First-principles data

formula, functional, remark, adatom–Ta bond length (shortest) at the lowest-barrier diffusion transition state [Å], height above the topmost atom of the clean surface at the saddle point of the lowest-barrier hop [Å], QTAIM (Bader) charge at the saddle point of the lowest-barrier hop [e], Hirshfeld spin moment (absolute value) of the diffusing adatom at the top of the lowest hopping barrier [μ_B]
"lone Ru adatom on the Zr-alloyed Ta(110) surface, with Zr in 25% of top-layer sites", r2SCAN+rVV10, the slab's magnetism may be an artefact; the added element's arrangement is assumed, 2.31, 1.53, -0.97, 0.00